Within r²SCAN, S diffusion along the coincidence interface of Rh(111) with N-terminated wurtzite AlN(000-1) (periodic interface cell with 4:3 surface cells, 30° between the lattices, AlN strain -0.1% × -0.1%) (remark: this method missed its lab check; an idealized interface; may depend on the cell's width) is found to have a relative energy of the substitutional S–vacancy pair on Rh sites, referenced to the most stable S state there of 0.16 eV.